{"compound": "Al5 As4 Bi3 In2", "space_group": "R3m", "system": "+1.6% uniaxial strain along [1-100]", "method": "MACE-MPA-0 (machine-learned potential)", "remark": "without LO-TO splitting", "highest-frequency Γ mode without LO–TO splitting [cm⁻¹]": 337}
{"compound": "Au3 F2 S1", "space_group": "Immm", "method": "optB88-vdW", "average volume per atom [Å³ per atom]": 17.2}
{"compound": "WPt2Cu", "space_group": "Pmmm", "method": "PET-MAD-S 1.6 (machine-learned potential)", "Hill shear modulus [GPa]": 100.4, "E_Hill [GPa]": 262.3, "ν (Hill average)": 0.306, "longitudinal sound velocity vl (polycrystalline) [km/s]": 4.442, "polycrystalline shear wave velocity [km/s]": 2.347, "Debye temperature ΘD from the average sound velocity [K]": 320.2}
{"compound": "Sr2AlO3H", "space_group": "I4mm", "system": "at 6 GPa", "method": "r²SCAN", "remark": "without LO-TO splitting", "highest-frequency Γ mode without LO–TO splitting [cm⁻¹]": 1021}
{"compound": "TiV3NiZn", "space_group": "I4/mmm", "method": "BEEF-vdW", "DOS near EF (about ±0.4 eV) [states/eV per atom]": 1.109}
{"compound": "Cd1 Pb1 S3 Sn1", "space_group": "P3m1", "system": "-0.75% biaxial strain in the (0001) plane", "method": "HSE06", "computed VBM–CBM gap [eV]": 0.83}
{"compound": "WNb2", "space_group": "P-1", "method": "MACE-MPA-0 (machine-learned potential)", "lowest optical phonon frequency at Γ (imaginary shown as negative) [cm⁻¹]": 107.3}
{"compound": "Ga7AlS8", "space_group": "P3m1", "system": "+1% uniaxial strain along [11-20], other dimensions held", "method": "PET-MAD-S 1.6+D3(BJ) (machine-learned potential)", "remark": "without LO-TO splitting", "highest-frequency Γ mode without LO–TO splitting [cm⁻¹]": 442}
{"compound": "silver aluminum sulfide (AgAlS2)", "space_group": "R-3m", "system": "+1% biaxial strain in the (0001) plane", "method": "rev-vdW-DF2", "computed VBM–CBM gap [eV]": 1.78, "experimental value": "unstrained AgAlS2 (chalcopyrite, I-42d): band gap 3.13 eV"}
{"compound": "Al5 Co1 Ta1 Ti1", "space_group": "P4/mmm", "method": "HSE06", "remark": "not the ground state", "ΔEf [eV/atom]": -0.34}
{"compound": "Hg1 Te3 Zn2", "space_group": "P3m1", "system": "+2.4% shear strain between [1-100] and [11-20]", "method": "PBEsol", "elastic strain energy [meV per atom]": 1.154, "tangential stress [GPa]": 0.512}
{"compound": "AgCuZnSiTeSe3", "space_group": "P1", "method": "HSE06", "computed VBM–CBM gap [eV]": 1.74}
{"compound": "As2 O1 S2", "space_group": "P1", "method": "PBEsol+D3(BJ)", "remark": "doubtful: it relaxed to a cell whose proportions differ from the given one's by over 8%", "orientationally averaged effective hole mass (harmonic average) [m₀]": 0.206}
{"compound": "Ge4 Si1 Sn7", "space_group": "P3m1", "method": "PBEsol", "remark": "without LO-TO splitting", "highest-frequency Γ mode without LO–TO splitting [cm⁻¹]": 311}
{"compound": "Al1 Cl6 In2 Li1", "space_group": "Fm-3m", "method": "SevenNet-0 (machine-learned potential)", "ΔEf [eV/atom]": -1.36}
{"compound": "Hf1 Na2 Rb2 Te4", "space_group": "C222", "method": "HSE06", "computed lowest direct band-gap energy E_dir [eV]": 2.803, "orientationally averaged effective hole mass (harmonic average) [m₀]": 0.940}